DFT results

Within rev-vdW-DF2, atomic Cl adsorbed on Si-terminated ZrSi2(021) (axes c < a < b) is found to have a ΔZPVE on adsorption of 0.03 eV, a q_Bader(ads) of -0.72 e, an adsorbate-induced work function change, one adsorbate per 0.92 nm² of -0.07 eV and a largest harmonic frequency of the adsorbed species of 273 cm-1.
Within ωB97X-D3(BJ), the gas-phase abstraction SiH2I2 + CH3 → SiH2I + CH3I is found to have a reacting Si-I bond length in reactant 1 of 2.41 Å, a Mayer bond index for the Si-I bond that reacts in the first reactant of 1.18 and a net charge on the Si atom in reactant 1 by Hirshfeld partitioning of 0.24 e.
Within RPBE//rev-vdW-DF2, the reaction H2* → 2 H* on Mo(110) precovered with 6.2 Br per nm² (1.12 nm² cell) (remark: not checked against measurements) is found to have a surface reaction energy ΔE, each adsorbate in its own cell of -0.89 eV.
the 3C polytype of SiC (F-43m) with gallium substituting for 3.7% of the silicon at a dopant density of 1.8×10²¹ cm⁻³ (periodic array of neutral dopants, at the undoped r2SCAN lattice, no spin-orbit coupling) was studied in TASK on r2SCAN geometries (remark: not checked against measurements; the Fermi level is uncertain), where its EV − EF equals 0.200 eV and its CBM position above EF equals 2.109 eV.
heavily indium-doped silicon (Fd-3m, 3.12% of sites substituted, 1.5×10²¹ cm⁻³) (periodic array of neutral dopants, at the undoped r2SCAN lattice, no spin-orbit coupling) was studied in r²SCAN (remark: the same calculation in HSE06 missed its lab check), where its optical hole mass with EF shifted rigidly in the undoped host bands to give the same hole count equals 0.393 m0 and its unscreened plasma energy Ep for an equal density of holes in the frozen band structure of the undoped crystal equals 2.33 eV.
Within r2SCAN+rVV10, dicarbonyl(methylcyclopentadienyl)(nitrosyl)molybdenum adsorbed on a full inhibitor layer of acetic acid (bound by AcOH + OH* → C2H3O2* + H2O; 5.4 per nm²), less one molecule per cell, on amorphous Al2O3 with 7.2 OH per nm² (1.11 nm² cell) (remark: one patch of a glass that a learned potential made; the reference layer relaxed to a lower form; the slab has a lower form) is found to have a minimum interatomic distance between H of the adsorbed molecule and O of the inhibitor layer of 2.27 Å, an elevation of the precursor's Mo above the highest non-hydrogen atom of the undisturbed layer of 0.1 Å and a net Bader charge of the adsorbed molecule of 0.00 e.
gaseous Ru(CO)(PF3) (name: carbonyl(trifluorophosphine)ruthenium) was studied in PBE0-D3(BJ)//ωB97X-D3(BJ) (remark: not checked against measurements), where its E(neutral) − E(anion) at the anion's equilibrium geometry equals 2.34 eV.
Within PBE0-D3(BJ), the gas-phase reaction CH3N(CH3)CH2CHNCH3 → HN(CH3)2 + CH2CHNCH2 is found to have a TS imaginary mode frequency (absolute value) of 1508 cm-1, a stretched C-H bond length in the TS geometry (bond breaking) of 1.51 Å, a stretched C-N bond length in the TS geometry (bond breaking) of 1.514 Å and a N-H bond length in the transition state (forming bond) of 1.338 Å.